DFT results

Fe3Nb5 (Cmmm) | DFT (r2SCAN) | net magnetic moment μ 0.47 μ_B/atom
Te4VZr (P21/m) | r²SCAN+rVV10 | maximum local magnetic moment 2.45 μB | magnetic polarization J 0.00 T | unsigned degree of spin polarisation at EF 0.00 % | ferromagnetic stabilization energy relative to the lowest competing magnetic order -42 meV per magnetic atom
AuPdV (C2) | DFT (r2SCAN) | cell volume per atom 15.5 Å³/atom
CCu9F6O32Si12 (P-1) | r²SCAN+U+rVV10 | formation energy per atom -2.36 eV/atom